First-principles data

Compound & System & Functional & Remark & C_Q(¹⁷O) [MHz] \\
\hline
reduced-density amorphous InGaZnO$_{4}$ (ρ = 4.75 g cm⁻³) & O atom (bonded to 2 In and 1 Zn at 1.94 to 2.11 Å), defect-free quenched configuration #3 & HSE06 on r²SCAN geometries & such values missed their lab check; a learned potential made the glass; the sign means little, as η is near 1 & -5.39 \\